First-principles data

crystal  system  functional  remark  quadrupole coupling C_Q of ¹⁷O [MHz]  field-gradient asymmetry η
amorphous InGaZnO4 (cooled at 270 K/ps)  O atom (neighbours Ga at 1.83 Å (which has 4 O), Ga at 1.85 Å (4 O), In at 2.30 Å (3 O); 2.96 Å from the defect) at an O vacancy holding one H (charge -1; as H on metal; the missing O was bonded to 2 In and 1 Zn; nearest metals In at 1.9 Å, In at 2.0 Å, In at 2.6 Å, Ga at 3.2 Å and Ga at 3.3 Å)  LAK on r2SCAN geometries  such values missed their lab check; a learned potential made the glass; metals trap two of the electrons, and in HSE06 such forms are almost never as stable as charge +1; includes a lasting rearrangement of the glass  5.13  0.72